First-principles data

DD-PBE0 on HSE06 geometries run on InGaZnO4 (P2/m), Li on Zn's site next to interstitial H, Ga and Zn ordered in rows, charge +1, spin 1/2, about C1 symmetry, nucleus: Ga with 5 O at 1.85 to 2.11 Å, 1.97 Å from the atom with the most spin (remark: the isotropic part lacks core polarization) finished: gallium-69 contact hyperfine constant = -61.8 MHz, ⁶⁹Ga anisotropic hyperfine parameter b (A∥ = a + 2b) = -1.03 MHz